Computed values

When the reaction Si-OH + HCl → Si-Cl + H2O of one molecule with one Si-OH bond in amorphous SiO2 with one OH group to six Si (modelled as Si36O75H6) (at one 1.62 Å bond picked for a low product, with the attacked Si bonded to 4 O, and the leaving O to 1 H and 1 Si at an angle of 124° to the bond) is calculated with PBE0-D3(BJ) on r²SCAN+rVV10 geometries (remark: the glass is a bond-switching model), the theoretical zone-center band gap of the bare supercell before adding the molecule is 8.32 eV, the theoretical Eg(Γ) of the cell in the reactant complex is 8.25 eV, the theoretical zone-center band gap of the transition-state supercell is 7.14 eV and the theoretical supercell band gap at Γ in the product state is 8.35 eV.